Calculated properties

At the LDA level, MgCo6Si5Ge in P-6m2 (remark: doubtful: it includes the strain energy of another functional's geometry) shows an energy of mixing ΔE_mix (reference states: MgCo6Ge6 and MgCo6Si6, both in space group P6/mmm) of 12.50 meV atom⁻¹.
According to LDA, the (001) face of Mo (film 4.7 angstroms in thickness) has an electronic density of states near the Fermi level (within about 0.2 eV) of 2.181 states/eV per atom.
According to GGA-PBEsol, CdGePAs in R3m has a mean atomic volume of 24.1 A^3/atom.
At the LDA level, Ca incorporated on the Sc sublattice (Ca_{Sc}) in YSc2InN4 in I4/mmm (1 of 8 replaced) shows a calculated largest gap near EF of 0.724 eV and a calculated energy gap between occupied and unoccupied states of 0.000 eV.
According to GGA-PBEsol, MgZnHf4N6I2 in I4/mmm has an arithmetic mean of the Voigt and Reuss shear moduli of 61.59 GPa, a Young's modulus (Voigt–Reuss–Hill average) of 158.4 GPa, a highest phonon frequency at q = 0 for the cell used in the calculation of 674.6 cm-1, an energy of mixing ΔE_mix (reference states: MgHf2N3I and ZnHf2N3I, both in space group P4/mmm) of -0.751 meV atom⁻¹, a VRH Poisson's ratio of 0.286 and a longitudinal wave speed cL in a polycrystal of 4.725 km/s.
According to r2SCAN+rVV10, an isolated sheet of TaWS3Se in C2/m (number of layers: 2) has a cleavage energy Ecl of 0.39 J m-2.
According to GGA-PBEsol, CrTiN2 in P4/mmm has an electronic density of states near the Fermi level (within about 0.4 eV) of 0.474 states/eV per atom, a spin polarisation of the electronic states near the Fermi level of 13.95 % and a highest spin magnetic moment among all atomic sites of 2.295 μ_B.
At the LDA level, CoFe2 in Cmmm shows a magnetization M of 2.24 μB/atom.